DFT results

Formula & Space group & System & Theory & Remark & Result \\
\hline
RuCl3 adsorbed on Al-terminated RuAl(100) & - & - & detailed balance with unit sticking on optB88-vdW//rev-vdW-DF2 & the same calculation in rev-vdW-DF2 missed its lab check on binding energies; a bond is so stretched that an adsorbate may be little more than its pieces; some starts fell apart, so it may be short-lived & log10 of the desorption rate constant in s⁻¹ (200 °C) -44.8; log10 of the desorption rate constant in s⁻¹ (300 °C) -33.8; log10 of the desorption rate constant in s⁻¹ (400 °C) -26.2 \\
OH adsorbed on Rh(111) already carrying 6.0 O adatoms per square nanometre & - & 1.01 nm² cell & rev-vdW-DF2 & - & shortest bond from adsorbate O to surface Rh 2.07 Å; O-H bond length within the adsorbate 0.98 Å \\
an adlayer of OH on Si/Ti-terminated Ti5Si3(0001) & - & 1.44 nm² cell & rev-vdW-DF2 & the surface itself rearranges & work function (8.3 per nm²) 3.74 eV; mean Bader charge per adsorbate (8.3 per nm²) -0.72 e; work function (12.5 per nm²) 4.49 eV; mean Bader charge per adsorbate (12.5 per nm²) -0.71 e \\
gas-phase reaction ZrCl3(acac) → ZrCl2(acac) + Cl & - & acac: acetylacetonato & a collision-limit estimate on r²SCAN-D4//PBE0-D3(BJ) & not checked against measurements & log10 of an upper bound on the high-pressure rate constant in s⁻¹ (200 °C) -27.6; log10 of an upper bound on the high-pressure rate constant in s⁻¹ (300 °C) -19.9; log10 of an upper bound on the high-pressure rate constant in s⁻¹ (400 °C) -14.5 \\
gaseous IrO2Br2 & - & name: dibromodioxoiridium & ωB97X-D3(BJ) & - & zero-point energy 0.197 eV; lowest harmonic wavenumber 81 cm-1; highest harmonic wavenumber 1014 cm-1 \\
the gas-phase dissociative electron attachment e⁻ + SiEt3Cl → SiEt3 + Cl⁻ & - & - & r²SCAN-D4//ωB97X-D3(BJ) & not checked against measurements & thermochemical threshold energy at 0 K 1.40 eV \\
melt-quenched W$_2$N film of about 10 Å thickness between two fcc Ir(111) crystals & - & the lowest in energy of 3 small samples, listed from the bottom up, close-packed rows parallel, the two leads aligned & r²SCAN & this method missed its lab check; a learned potential made the glass & rigid work of separation (at the weakest rigid cut) 4.04 J/m²; relaxed work of separation (at the weakest rigid cut) 3.89 J/m²; rigid work of separation (between the lower Ir and the W2N) 6.57 J/m²; rigid work of separation (between the W2N and the upper Ir) 6.76 J/m² \\
AlMe3 adsorbed on bare TiN(100) & - & coverage 0.86 per nm², intact & r²SCAN+rVV10 & - & shortest bond from adsorbate C to surface Ti 2.61 Å; shortest bond from adsorbate Al to surface N 1.94 Å; largest change in Al-C bond length on adsorption 0.063 Å \\
gas-phase dissociation Si(nBu)Cl3⁺ → SiCl3 + nBu⁺ (rearranged) & - & - & ωB97M-V//ωB97X-D3(BJ) & not checked against measurements & dissociation energy at 0 K 1.00 eV \\
a free-standing (010) film of 4 cation layers cut from polar orthorhombic (Pca21) HfO2 & - & polar axis c, in-plane lattice relaxed, with areas as cut, bare & one-shot HSE06 on r²SCAN+rVV10 orbitals and geometries & this method missed its lab check; the k-mesh can miss a band edge & ionisation energy (from the bulk band edge, mean of both faces) 8.75 eV \\
tetragonal (P42/nmc) HfO$_2$ doped with 6.25 at.% C (cation basis) & - & stress-free, one quasi-random Hf30C2O64 cell & HSE06 on r²SCAN+rVV10 geometries & not checked against measurements; the tetragonal cell is distorted, and is tetragonal only on average & highest filled level relative to the polar Pca21 phase's (aligned at the anions) -0.07 eV; lowest empty level relative to the polar Pca21 phase's (aligned at the anions) 0.06 eV \\
Mo at the coincidence interface of Ru(0001) with Al-terminated α-Al2O3(0001) & - & one solute atom per 0.76 nm², matched at 3:1 surface cells, rotated by 30°, Al2O3 strained by -1.6% and -1.6% & GGA-PBEsol & not checked against measurements; an idealized interface, with no sites tried inside the Al2O3; the cell's two interfaces act on each other across the thin layer & segregation energy from a substitutional site in bulk Ru (negative if bound) (most stable site) -0.34 eV \\
hexagonal NbN & P-6m2 & silicon diffusion by exchange with a vacancy, on Nb's site, paired with a vacancy of Nb & optB86b-vdW on r²SCAN geometries & not checked against measurements & solute-vacancy binding energy (positive if they attract) 1.25 eV \\
3C-SiC & - & silver substituting for silicon (AgSi) & DD-RSH-CAM & - & distance from the Ag atom to its nearest neighbour, C (charge -2) 2.15 Å; displacement of the Ag atom from the lattice site (charge -2) 0.01 Å \\
diamond cubic Si & Fd-3m & Ga on Si's site next to interstitial Fe, charge +1, spin 2, about Cs symmetry, nucleus: Si with 3 Si at 2.35 to 2.40 Å, 1 Ga at 2.49 Å and 1 Fe at 2.62 Å, 2.62 Å from the atom with the most spin, mean of 2 alike & HSE06 & the isotropic part lacks core polarization & isotropic ²⁹Si hyperfine coupling a -9.58 MHz; axial ²⁹Si hyperfine coupling b (A∥ = a + 2b) -3.04 MHz \\
the product complex of the gas-phase silylation Ni(CH2CHCH2)Cp + SiH2Cl2 → Ni(SiHCl2)Cp + CH3CHCH2 & - & singlet & ωB97X-D3(BJ) & - & entropy at 298 K and 1 bar relative to the separated reactants -171.3 J/(mol K); C-Si distance (additional bond between the two reactants) 2.87 Å; C-Si Mayer bond order (additional bond between the two reactants) 0.12; total Hirshfeld charge on the first reactant's atoms 0.09 e \\